compound, space group, case, functional, result
ZrHf2Se, "Cmcm, no. 63", -, PET-OMat-S (machine-learned potential), formation enthalpy -0.59 eV/atom
(0001) Ni3AuBi8 surface, "R-3, no. 148", film 3.7 angstroms in thickness, DFT-PBEsol, work function 3.93 eV
(10-10) Sr2Ag3In6 surface, "P-62m, no. 189", film 14.6 angstroms in thickness, DFT-HSE06, theoretical band gap 0.00 eV
(11-20) Sc4PdZnGa2 surface, "R-3m, no. 166", film 11.7 angstroms in thickness, DFT-r2SCAN, γ_surf 1.34 J m-2
(100) IrBiS surface, "Pca21, no. 29", film 9.2 angstroms in thickness, DFT-PBEsol, theoretical band gap 0.00 eV
14H polytype of PbI2, -, "nanosheet, 1 layer thick", HISS, ionisation energy 7.18 eV
Au2Cu2Al3InTe8, "C2, no. 5", -, DFT-HSE06, theoretical band gap 1.38 eV
AsSeCl, C2/m, "sheet, 1 layer", HSE12, electron effective mass 0.45 m_0